Bi3AgO6 (space group P2/m); HSE06; mean electron mass 0.95 electron masses